Computed values

Formula; Space group; System; Method; Formation enthalpy [eV/atom]
Si5P4; I-4, no. 82; -; DFT-r2SCAN; -0.12
VCrReMn; P4/nmm; -; DFT-r2SCAN; -0.11
CoTi2S4; Fd-3m, no. 227; -; DFT-r2SCAN; -1.31
Na3ZnH5; I4/mcm; -; DFT-r2SCAN; -0.24
GeS4; I-4, no. 82; without spin polarization; DFT-PBE; -0.07
LaYbAl4; F-43m, no. 216; -; DFT-r2SCAN; -0.50
Dy2Pt2In; P4/mbm, no. 127; -; DFT-PBE; -1.09
palladium dioxide; Pnnm, no. 58; -; DFT-r2SCAN; -0.45
Cu4CrF15; C2/c, no. 15; -; r2SCAN+U; -1.96
MnFe4Se4; P-43m, no. 215; -; DFT-r2SCAN; -0.31
cadmium cyanamide; R-3m, no. 166; -; DFT-r2SCAN; -0.02
ullmannite-type BiIrS; -; -; DFT-PBE; -0.24